MnNb10Re (I4/mmm) was studied in HSE06, where its cell volume per atom equals 17 Å³ per atom.